DFT results

detailed balance with unit sticking on r2SCAN+rVV10//rev-vdW-DF2 run on SiCl₃OC(CH₃)(CHC(CH₃)(O)) on the Si-terminated PtSi(011) surface (b < a < c) (remark: the same calculation in rev-vdW-DF2 missed its lab check on binding energies; a lower, chelated state may have been missed) finished: log10 of the desorption rate constant in s⁻¹ (200 °C) = -11.8, log10 of the desorption rate constant in s⁻¹ (300 °C) = -6.4, log10 of the desorption rate constant in s⁻¹ (400 °C) = -2.7
binary-encounter-Bethe (BEB) theory on Hartree-Fock orbitals with an ωB97M-V threshold run on gaseous SiCl2(SH), name: dichloro(sulfanyl)silicon (remark: not checked against measurements) finished: total electron-impact ionization cross section at 70 eV = 12.7 Å², total electron-impact ionization cross section at 100 eV = 12.0 Å², total electron-impact ionization cross section at 200 eV = 9.14 Å², total electron-impact ionization cross section at 500 eV = 5.17 Å², total electron-impact ionization cross section at 1000 eV = 3.08 Å²
RPBE//rev-vdW-DF2 run on dissociation of adsorbed SiH₂OH into adsorbed SiH₂ and OH on Si-terminated hexagonal MoSi₂(101̄1) (remark: the surface itself rearranges) finished: activation barrier from the adsorbed reactant = 0.03 eV
rev-vdW-DF2 run on AlMeCl2 adsorbed on bare C54-TiSi2(001), coverage 0.64 per nm², intact (remark: not checked against measurements; the thin slab distorts; counts from the monomer, though the vapour can be largely dimers; the surface is metastable, as it has a lower form; at best metastable, as a reacted form is lower in r2SCAN+rVV10) finished: adsorption energy (negative if bound) = -2.49 eV
CCSD(T)//ωB97X-D3(BJ) run on electron-induced heterolytic cleavage MgH(NH₂) → Mg(NH₂)⁺ + H⁻ in the gas phase (remark: not checked against measurements) finished: thermochemical threshold energy at 0 K = 9.35 eV
HSE run on rhombohedral moly disulfide, substitutional Sn on the S site, site 3a, first coordination shell 3 × Mo, average site–Mo distance 2.40 Å finished: distance from the Sn atom to its nearest neighbour, Mo (charge 0) = 2.95 Å, displacement of the Sn atom from the lattice site (charge 0) = 0.70 Å, distance from the Sn atom to its nearest neighbour, Mo (charge -1) = 2.77 Å, displacement of the Sn atom from the lattice site (charge -1) = 0.50 Å, distance from the Sn atom to its nearest neighbour, Mo (charge -2) = 2.81 Å, displacement of the Sn atom from the lattice site (charge -2) = 0.53 Å
r²SCAN run on gallium dangling bond back-bonded to three arsenic atoms near the interface of HfO₂ with the (110) surface of GaAs, 0.9 Å into the GaAs from interface 2, the lower (110) face of GaAs against HfO2, Fermi level at the VBM of GaAs, against H2 molecules (remark: one site in one model; not checked against measurements) finished: formation energy from the H-passivated site (charge +1) = -0.05 eV, formation energy from the H-passivated site (charge 0) = 0.76 eV, formation energy from the H-passivated site (charge -1) = 1.66 eV
PW6B95-D3(BJ)//ωB97X-D3(BJ) run on GeCl₄ + CH₃ → GeCl₃ + CH₃Cl (abstraction, gas phase) finished: reaction enthalpy at 298 K = 18.0 kJ/mol
GGA-PBEsol run on Pt in Fm-3m, (775) surface, unreconstructed, vicinal to (111) (remark: not checked against measurements) finished: work function = 5.7 eV [expt.: Pt (Fm-3m): work function 5.7 eV (approximate mid-value of reported values)]
rev-vdW-DF2//r2SCAN+rVV10 run on amorphous Al₂O₃ with 7.2 OH per 100 Å² of surface, reaction MoCl5 → MoCl4* + Cl* at a full inhibitor layer of methanethiol (bound by MeSH + OH* → CH3S* + H2O; 4.5 per nm²), 1.11 nm² of surface per supercell (remark: not checked against measurements; from a constrained structure, not a true saddle; one patch of a glass that a learned potential made; the slab has a lower form) finished: transition-state energy (relative to the separated reactants) = 0.68 eV, activation barrier (from the adsorbed state) = 2.10 eV, shift of the transition-state energy by the inhibitor (inhibited less uninhibited surface, each at its best site) = 2.10 eV
r²SCAN run on GaP (gallium monophosphide) in F4̄3m, No. 216, 1/2[11̄0](111) slip, cut between bilayers, i.e. shuffle set finished: slip vector length = 3.855 Å
r²SCAN run on amorphous InGaZnO₄ cooled from the melt at 270 K/ps, In atom (bonded to 6 O; 3.98 Å from the defect) at interstitial H (charge -1; as H on metal; nearest metals Zn at 1.6 Å, Zn at 2.0 Å, In at 2.7 Å, Ga at 2.8 Å and Zn at 3.1 Å) (remark: such values missed their lab check, which had only other elements; a learned potential made the glass; usually not the lowest form at this charge; includes a lasting rearrangement of the glass) finished: quadrupole coupling C_Q of ¹¹⁵In = -149 MHz, field-gradient asymmetry η = 0.31
transition-state theory on PBEsol with r2SCAN+rVV10's prefactor run on isolated Mo adatom on Mo(110) with 0.25 ML of Si substituted into the surface layer (remark: not checked against measurements; the added element's arrangement is assumed; the prefactor is assumed, and may be tenfold off) finished: rate per path of exchange with a surface atom (25 °C) = 0.057 s⁻¹, rate per path of exchange with a surface atom (100 °C) = 34 s⁻¹, rate per path of exchange with a surface atom (250 °C) = 50000 s⁻¹, rate per path of exchange with a surface atom (400 °C) = 2.9e+06 s⁻¹
DD-PBE0 on r2SCAN geometries run on interstitial Cu in amorphous Si₂N₂O, q = -1, midgap Fermi level, mean over the most stable site in each supercell (remark: not checked against measurements; a learned potential made the glass; the guest binds to a flaw of the glass in some cells) finished: solution energy (against a free Cu atom) = -0.98 eV
ωB97M-V//PBE0-D3(BJ) run on gas-phase reaction Bi(NH2)3 → Bi(NH2)2 + NH2 (remark: not checked against measurements) finished: bond dissociation enthalpy at 298 K = 243.2 kJ/mol, Gibbs energy of reaction at 298 K and 1 bar = 194 kJ/mol, Gibbs energy of reaction at 500 K and 1 bar = 160 kJ/mol, Gibbs energy of reaction at 700 K and 1 bar = 128 kJ/mol
HSE run on In₃AlAs₄ in P4̄3m, No. 215, substitutional O on the As site, atomically ordered alloy (remark: spin-orbit coupling matters here, and is left out; this method missed its lab check) finished: transition level above valence band (+1/-1) = 0.79 eV, transition level below conduction band (+1/-1) = 0.25 eV
r²SCAN run on β-trisilicon tetranitride, Fe interstitial, overall spin moment 2 μB when the defect charge is -2, 1 μB when it is -3 (remark: the same atoms are lower as another defect; may be a broken-symmetry spin state) finished: mass-weighted displacement ΔQ between the charge states (-2/-3) = 2.56 amu^½ Å, largest displacement of an atom between the charge states (-2/-3) = 0.28 Å
harmonic transition-state theory on RPBE//rev-vdW-DF2 run on reaction Ru(CH2CHCHCH2)(PhEt)* + O* → Ru(CH2CHCHCH2)* + cyclo[C(CH2CH3)(O)CHCHCHCHCH]* on Ru(0001), PhEt: ethylbenzene (remark: the path may rise further; only an estimate, as no saddle converged) finished: log10 of the forward rate constant in s⁻¹ (200 °C, per site at unit coverages) = -2.2, log10 of the forward rate constant in s⁻¹ (300 °C, per site at unit coverages) = 0.5, log10 of the forward rate constant in s⁻¹ (400 °C, per site at unit coverages) = 2.3, log10 of the backward rate constant in s⁻¹ (300 °C, per site at unit coverages) = 2.0
DD-PBE0 run on interstitial H in amorphous In-Ga-Zn oxide (In:Ga:Zn = 5:1:6), 162-atom sample no. 1, Fermi level at the conduction band minimum, against ½H2 (remark: a learned potential made the glass; not checked against measurements; includes a lasting rearrangement of the glass) finished: formation energy at the most stable site (charge -1, as a hydroxyl beside two trapped electrons) = 0.22 eV
r2SCAN+rVV10//rev-vdW-DF2 run on adsorbed layer of Cl atoms on N/Ti-terminated TiN(100), slab area 1.07 × 10⁻¹⁴ cm² per cell (remark: not checked against measurements) finished: mean formation energy per adsorbate (0.9 per nm², against Cl2(g)) = -2.90 eV, mean formation energy per adsorbate (3.7 per nm², against Cl2(g)) = -2.69 eV, mean formation energy per adsorbate (5.6 per nm², against Cl2(g)) = -2.57 eV, mean formation energy per adsorbate (7.5 per nm², against Cl2(g)) = -2.42 eV, mean formation energy per adsorbate (9.3 per nm², against Cl2(g)) = -2.23 eV, mean formation energy per adsorbate (11.2 per nm², against Cl2(g)) = -2.05 eV
r2SCAN+rVV10 run on FSG (SiOF) with 7 at.% F (modeled as Si₃₆F₈O₆₈), one H2 molecule, at rest in the lowest-energy site of one cell, centered 3.13 Å from the nearest atom of the pristine glass, shortest contact H–O 2.92 Å (remark: the glass is a bond-switching model) finished: Bader charge of the molecule = 0.00 e, bond length in the molecule = 0.747 Å, largest displacement of an atom of the glass = 0.02 Å, strain energy of the glass = 0.00 eV
HSE run on Al₂O₃ on (0001) 4H-SiC, C atom (bonded to 3 Si at 1.82 to 1.85 Å and 1 Al at 2.33 Å; 0.0 Å from the defect's centre; 0.9 Å into the 4H-SiC from the interface at the C face (000-1) of 4H-SiC) at a C dangling bond (backed by three Si) (charge -1; 0.9 Å into the 4H-SiC from the interface at the C face (000-1) of 4H-SiC) in a stack (remark: one small model of the interface) finished: intrinsic-atomic-orbital (IAO) charge of C (ground state) = -1.11 e
ωB97M-V//r2SCAN+rVV10 run on Si(100)-(2×1), with one OH and one H on each dimer, and every OH on the same side of the row, etch step (*Si)2(*SiH)Si(OH) + HCl(g) → (*Si)(*SiH)SiCl(OH) + *SiH (HCl breaking the Si-Si back bond), 1.18 nm² cell (remark: not checked against measurements) finished: adsorption energy before reaction (negative if bound) = -0.46 eV, reaction energy (from the separated reactants to the product) = -0.56 eV, reaction energy (from the separated reactants to the product, at the best site found) = -0.66 eV
LAK on r2SCAN geometries run on amorphous InZnO_x (In/Zn = 2/1), O atom (bonded to 3 In and 1 Zn; 2.84 Å from the defect) at an O vacancy holding two H (charge +2; as one H on metal and a hydroxyl; the missing O was bonded to 4 In; nearest metals In at 2.1 Å, In at 2.2 Å, In at 2.7 Å, In at 3.1 Å and In at 3.5 Å) (remark: such values missed their lab check; a learned potential made the glass; the sign means little, as η is near 1) finished: quadrupole coupling C_Q of ¹⁷O = -3.29 MHz